{"compound": "Hf1 S1 Te1", "space_group": "P3m1", "system": "2D sheet, 3-layer stack", "method": "PBE+D3(BJ)", "remark": "doubtful", "E_vac − EF [eV]": 4.6}
{"compound": "Ca1 Nb1 O6 Sr1 Ti1", "space_group": "Pmmm", "method": "SevenNet-l3i5 (machine-learned potential)", "remark": "doubtful: the cell and its end members may not have kept one structure", "energy relative to the composition-weighted average of Sr2NbTiO6 and Ca2NbTiO6 in their P4/mmm forms [meV per atom]": -0.190}